monoclinic HfO6PuSr2 in C2/m by r2SCAN shifted to the HSE06 gap → index of refraction along b at a wavelength of 589 nm 1.96, n (λ = 589 nm, E at 16° to a) 1.98, n(589 nm) at 50° from c 2.01
tetragonal Ir5Mg3Si2 in P4/mbm by r2SCAN → Re εr at 633 nm wavelength -1.1, absorptive part ε2 of the complex permittivity for 633 nm light 13